{"formula": "(111)-oriented cubic Al2CY6 surface", "sg": "Fm-3m", "case": "11.1 Å thick layer", "xc": "r²SCAN", "workfunction [eV]": 3.6}
{"formula": "(110)-oriented tetragonal Pt4Rh4V surface", "sg": "I4/mmm", "case": "11.5 Å thick layer", "xc": "r²SCAN", "average nearest-neighbor distance [Å]": 2.611, "slab thickness between the outermost nuclei [Å]": 9.442, "shortest interatomic distance [Å]": 2.585}
{"formula": "tetragonal N2ScY", "sg": "I41/amd", "xc": "PET-OMAD-S+D3(BJ) (machine-learned potential)", "elastic stiffness coefficient c44 [GPa]": 131.3, "Hill-averaged Poisson ratio": 0.193, "longitudinal wave velocity of the polycrystalline aggregate [km/s]": 8.319, "shear sound speed (polycrystalline) [km/s]": 5.132, "Debye temperature from elastic wave velocities [K]": 727.2}
{"formula": "(100)-oriented monoclinic HfMg2O4 surface", "sg": "C2/m", "case": "5.3 Å thick layer", "xc": "r²SCAN+rVV10", "IP [eV]": 6.4}
{"formula": "TaPd5Al4", "sg": "P4/mmm", "case": "(101) surface, 11.6 Å film", "xc": "GGA-PBEsol", "D(E) averaged from about 0.2 eV below to about 0.2 eV above EF [states/eV per atom]": 0.543}
{"formula": "(11-20)-oriented rhombohedral Al2AsP surface", "sg": "R-3m", "case": "7.2 Å thick layer", "xc": "GGA-PBEsol", "D(E) averaged from about 0.2 eV below to about 0.2 eV above EF [states/eV per atom]": 0.135}
{"formula": "BaY2O4", "sg": "Fd-3m", "case": "Ca substituting for Ba, 1 in 8", "xc": "r²SCAN", "lattice parameter a [Å]": 9.913, "average distance from the dopant site to its 4 nearest neighbors [Å]": 2.320, "per-atom volume change ΔV/V0 [%]": -1.304}
{"formula": "orthorhombic BiFe2O8Sb", "sg": "Immm", "xc": "HSE", "remark": "not the ground state", "largest local magnetic moment (spin contribution) [Bohr magnetons]": 4.215, "FeBiO4–FeSbO4 mixing energy (Cmmm endmembers as reference) [meV per atom]": 3.544}
{"formula": "rhombohedral InSSc3", "sg": "R-3m", "case": "Bi_{In} defect, substitution level 1/7", "xc": "LDA", "D(E) averaged from about 0.4 eV below to about 0.4 eV above EF [states/eV per atom]": 0.776}
{"formula": "hexagonal Co3Si2Zr", "sg": "P6/mmm", "case": "Va_{Co}× defect, cell size N_atoms = 36", "xc": "r²SCAN", "average outward displacement of the defect's nearest neighbors [Å]": -0.032, "max. displacement of host atoms [Å]": 0.087}
{"formula": "monoclinic B3GaN2P2", "sg": "Cm", "case": "Ga_{P}× defect (next to 3 B), 32-site supercell, all Δμ = 0 relative to the elemental phases", "xc": "MS-B86bl", "remark": "doubtful: it includes the strain energy of another functional's geometry", "E_form [eV]": 1.4}
{"formula": "scheelite-type zirconium silicate", "case": "Ge_{Si} defect, substitution level 1/8", "xc": "HSE", "lattice parameter a [Å]": 4.746, "length of lattice vector c [Å]": 10.50, "average distance from the dopant site to its 4 nearest neighbors [Å]": 1.750, "per-atom volume change ΔV/V0 [%]": 0.823}
{"formula": "HfTi2N2", "sg": "Immm", "case": "(100) surface, 4.6 Å film", "xc": "r²SCAN+D3(BJ)-ATM+SOC", "D(E) averaged from about 0.2 eV below to about 0.2 eV above EF [states/eV per atom]": 0.727}
{"formula": "orthorhombic HfSi2Ta2W", "sg": "Fmm2", "case": "Si_{Ta}× defect, cell size N_atoms = 36", "xc": "HISS", "D(E) averaged from about 0.4 eV below to about 0.4 eV above EF [states/eV per atom]": 0.404}
{"formula": "triclinic As2Sc6SeTe3", "sg": "P-1", "case": "I_{Te} defect (site 1 of 2), substitution level 1/9", "xc": "LDA", "remark": "doubtful: it includes the strain energy of another functional's geometry", "substitution energy [eV]": 0.4}
{"formula": "orthorhombic GaLaSe2", "sg": "Pmn21", "case": "Va_{Ga}× defect, cell size N_atoms = 32", "xc": "GGA-PBEsol", "calculated max. energy gap near EF [eV]": 1.459, "calculated energy gap between occupied and unoccupied states [eV]": 0.000}
{"formula": "BaSrCuSi2O7", "sg": "P21", "xc": "GGA-PBEsol", "remark": "doubtful", "directional harmonic mean hole mass ⟨1/mh*⟩⁻¹ [m₀]": 2.047}
{"formula": "La3RhAu", "case": "(110) film, about 12 Å thick (on the ordered crystal's own axes)", "xc": "HSE12", "workfunction [eV]": 2.8}
{"formula": "orthorhombic Ge2Mg2Pb4S7Se", "sg": "Fmm2", "xc": "HSE", "remark": "doubtful: the cell and its end members may not have kept one structure", "Pb2MgGeS4–Pb2MgGeSe4 mixing energy (Pmm2 endmembers as reference) [meV per atom]": 3.327}
{"formula": "trigonal Co3Ir5Ru4", "sg": "P3m1", "case": "Cu_{Ru} defect (site 1 of 4), with 8.33% copper", "xc": "HSE", "D(E) averaged from about 0.4 eV below to about 0.4 eV above EF [states/eV per atom]": 0.641, "spin polarization near EF [%]": 3.40, "total magnetic moment per cell [Bohr magnetons]": 20.56, "largest local magnetic moment (spin contribution) [Bohr magnetons]": 2.332}
{"formula": "monoclinic Cs2KRbSe4Te2", "sg": "Cm", "xc": "r²SCAN", "formation energy [eV/atom]": -1.0}
{"formula": "triclinic CaGe2O5", "case": "Sr_{Ca} defect, substitution level 1/4", "xc": "PBE0", "remark": "doubtful: the cell isn't fully relaxed", "calculated max. energy gap near EF [eV]": 5.287, "calculated energy gap between occupied and unoccupied states [eV]": 5.287}
{"formula": "monoclinic Ca2CoMgRh", "sg": "C2/c", "xc": "HSE", "magnetic moment per atom [μ_B/atom]": 0.4}
{"formula": "(100)-oriented monoclinic Ga2La5 surface", "sg": "C2/c", "case": "8.0 Å thick layer", "xc": "vdW-DF-cx", "D(E) averaged from about 0.2 eV below to about 0.2 eV above EF [states/eV per atom]": 1.269}